DFT results

PET-OMat-S (machine-learned potential) predicts that RhCo (space group P-3m1) has a bulk modulus B0 of 215 GPa.